a 5-atom Cu cluster on bare Ge(100), with buckled dimers (p(2×2)) (lowest form found, unreacted with the surface) was studied in DFT (PBEsol) (remark: the same calculation in r2SCAN+rVV10 missed its lab check; an atom lies within the surface; may include a change of the surface itself; includes the cost of raising sunken adatoms to the surface; includes a change of depth between the clusters; rests on an intact structure that is metastable against reacting with the surface), where its energy to detach one atom as an isolated adatom equals -0.08 eV.